DFT results

A 2D slab of lead selenide (Cmcm) (4 monolayers) was studied in HSEsol, where its ionization potential equals 4.88 eV.